First-principles data

| formula | symmetry | method | result |
|---|---|---|---|
| CuRb6Si2O8 | P-1, no. 2 | r2SCAN+U | average spin moment per Cu atom including induced moments 1 μ_B |
| CsCl-type RuV | - | DFT-r2SCAN | average spin moment per V atom including induced moments 0.79 μ_B |
| orthorhombic MnTmO3 | - | r2SCAN+U | average spin moment per Mn atom including induced moments 4 μ_B |
| hexagonal Gd2O2S | - | DFT-r2SCAN | average spin moment per Gd atom including induced moments 7 μ_B |